Calculated properties

1. Cu3LaO4 (Pm-3n, no. 223): WC mean density of states in a window of roughly ±0.4 eV centred on E_F 0.406 states/eV per atom